- F occupying the oxygen site in underdense a-InGaZnO4 (ρ = 5.24 g cm⁻³), where the host O had one 1.82 Å bond to Ga and two bonds to In of 2.15 and 2.19 Å: HSE06 (relaxed in HSE06) (remark: a learned potential made the glass; not checked against measurements; one site in one model) Fermi level, counted upwards from the conduction band minimum, at which the ion takes two electrons and parts into a neutral O vacancy and a distant ion (charge +1) 0.51 eV
- F_O in amorphous In-Ga-Zn-O (In:Ga:Zn = 1:1:4), 3-fold O site, pre-defect distances 1.85/1.85 Å to Ga and 1.92 Å to Zn: DD-PBE0 (remark: a learned potential made the glass; not checked against measurements; one site in one model) Fermi level, counted upwards from the conduction band minimum, at which the ion takes two electrons and parts into a neutral O vacancy and a distant ion (charge +1) 0.31 eV